Computed values

- aluminum nitride (P6_3mc), Be interstitial at the a+c mixed threading dislocation core, slip vector 1/3⟨11-23⟩, slip plane (1-100), line sense [0001], minimum-energy core found, single defect in a cell 10.0 Å long along the line: r²SCAN shortest interatomic distance from Be in the bulk crystal (charge state +2) 1.66 Å, Lowdin charge of Be, bulk defect in charge state +2 1.62 e
- an extra Be atom in porous organosilicate glass (SiCOH) with two methyl groups to three Si, charge +1, mean over cells' lowest sites: r²SCAN (remark: this method missed its lab check; the glass is a bond-switching model) nearest-neighbor distance of Be 1.44 Å